Formula	Symmetry	Case	Theory	Remark	Log10 of the diffusivity in m²/s (100 °C)	Log10 of the diffusivity in m²/s (400 °C)	Log10 of the diffusivity in m²/s (800 °C)	Activation energy of diffusion (Arrhenius slope at 400 °C) [eV]	Log10 of the diffusion prefactor D0 in m²/s (400 °C)
trigonal tantalum hemicarbide	P-3m1	interstitial nitrogen diffusion, transport along [001], the axis of lowest mobility	r²SCAN + harmonic transition-state theory	not checked against measurements; one saddle of the network is mostly a move of host atoms, with an assumed prefactor	-58.8	-35.0	-24.0	3.96	-5.4